r2SCAN+rVV10 predicts that monoclinic In₂SnO₅ [P2₁/m, #11] has a mean atomic volume of 12.4 A^3/atom. r2SCAN+U predicts that orthorhombic Ti₂Ge₂O₅ [Pmma, #51] has a mean atomic volume of 13.2 A^3/atom.